Computed values

Task: estimate the TASK result for hafnium on the aluminum site near the interface of a-HfO₂ on a-Al₂O₃ (within a-Al₂O₃, 0.4 Å beyond interface 1, first shell of 5 O) (remark: one site in one model; shallow levels aren't counted).
Answer: stable charge with the Fermi level at the VBM of amorphous HfO2 1 e and stable charge with the Fermi level at the CBM of amorphous HfO2 -1 e

Q: What does HISS give for nitrogen on the oxygen site near the interface of a-HfO₂ on a-SiO₂ (within a-HfO₂, 1.3 Å beyond interface 1, first shell of 3 Hf) (remark: one site in one model; shallow levels aren't counted; includes a wider rearrangement of the stack; a more oxidized form may be more stable)?
A: The stable charge with the Fermi level at the VBM of amorphous HfO2 is 5 e and the stable charge with the Fermi level at the CBM of amorphous HfO2 is -1 e.